First-principles data

r²SCAN predicts that Co8Ge in Pmmn, no. 59 has a magnetization M of 1.58 μB/atom.

r2SCANh predicts that KBa14Bi6In6IO42 in R-3 has a magnetization M of 0.00 μB/atom.

r²SCAN gives Pb8Cr7OsO32 in P1, no. 1 (remark: the magnetic order is undecided) a magnetization M of 0.04 μB/atom.

r2SCAN+rVV10 predicts that Mg3Zn12GeF32 in C2 has a magnetization M of 0.00 μB/atom.

r²SCAN gives K2BaGe4B14N14 in P1 a magnetization M of 0.00 μB/atom.

r²SCAN gives ordered W0.8Mo0.2 in I4/m, no. 87 a magnetization M of 0.00 μB/atom.

r2SCAN+rVV10 predicts that Bi2V2WMoO14 in P-1 has a magnetization M of 0.00 μB/atom.

r2SCAN+rVV10 gives AlSiO2(AsO4) in P212121, no. 19 a magnetization M of 0.00 μB/atom.

HSE gives NaScSiO4 in Pnma, no. 62 a magnetization M of 0.00 μB/atom.

r²SCAN gives Mg5Rh4Hg2 in R-3m, no. 166 a magnetization M of 0.00 μB/atom.

r2SCANh gives Sr16Ca7TiGeW7O48 in P1, no. 1 a magnetization M of 0.00 μB/atom.

r²SCAN gives wurtz-stannite CZSiS a magnetization M of 0.00 μB/atom.

GGA-PBEsol gives Na2LaO(PO4) in Pna21 a magnetization M of 0.00 μB/atom.

r²SCAN gives Zr4GeN2 in Cmcm, no. 63 a magnetization M of 0.00 μB/atom.

r2SCAN+U predicts that Ag6Mn5FeF36 in P-1, no. 2 (remark: the magnetic order is undecided) has a magnetization M of 0.27 μB/atom.

r2SCAN+rVV10 predicts that LiP3 in P3112, no. 151 has a magnetization M of 0.00 μB/atom.

r²SCAN gives TaW2Mo in P1, no. 1 a magnetization M of 0.00 μB/atom.

r2SCAN+rVV10 predicts that HoInTe2 in R-3m, no. 166 (remark: 4f moments left out) has a magnetization M of 0.00 μB/atom.

r²SCAN predicts that Ti2FeCo3GaGe in R3m, no. 160 has a magnetization M of 0.00 μB/atom.

vdW-DF-cx gives LiAg3Ti2O6 in C2/m, no. 12 a magnetization M of 0.00 μB/atom.

HSEsol gives Mg12Zn3GeSe16 in I-43m, no. 217 a magnetization M of 0.00 μB/atom.

r²SCAN gives CaMg3Si4O12 in P2/c a magnetization M of 0.00 μB/atom.

r²SCAN predicts that NaLi4Mg4Zn5BeAl5Te20 in P1, no. 1 has a magnetization M of 0.00 μB/atom.

HSE predicts that Ca9Si4O16(O2) in P21, no. 4 has a magnetization M of 0.00 μB/atom.